isolated slab with 6 metal-atom layers built from bulk P42/nmc Hf0.5Zr0.5O2 in the (001) orientation, indexed with a = 3.6 Å, b = 3.6 Å, c = 5.2 Å, Hf and Zr on alternating planes, each surface with 1 × (2 Cl in place of one O) per 26 Å² by r2SCAN on r2SCAN+rVV10 geometries (remark: not checked against measurements; the film left that phase as it relaxed, and what it became depends on the search) -> slab excess energy over the bulk crystal and isolated HCl and H2O at 0 K, divided by the combined area of both faces 0.552 J m⁻², E_rel w.r.t. bulk monoclinic P21/c, HCl(g) and H2O(g) at 0 K 260.9 meV per cation, reaction energy relative to the bare film per O replaced by 2 Cl, consuming HCl and releasing H2O (negative if favorable) -1.399 eV, magnitude of the vacuum-level offset between the two faces 0.00 eV
unsupported (111) nanosheet of 2 cation layers taken from the cubic P-43m polymorph of ZrO2, adsorbate-free by PBEsol on r2SCAN+rVV10 geometries (remark: not checked against measurements; the film left that phase as it relaxed, and what it became depends on the search) -> slab energy in excess of the bulk crystal divided by the total area of both surfaces 1.084 J m⁻², E − E(bulk monoclinic P21/c) 863.4 meV per cation, magnitude of the vacuum-level offset between the two faces 0.00 eV
unsupported 6-cation-layer (111) slab cleaved from ferroelectric o-HfO2 (Pca21), polar along c, both faces bare by one-shot HSE06 on r2SCAN+rVV10 orbitals and geometries (remark: not checked against measurements; includes the effect of the field from its faces' net charge) -> slab energy in excess of the bulk crystal divided by the total area of both surfaces 1.390 J m⁻², E − E(bulk monoclinic P21/c) 396.6 meV per cation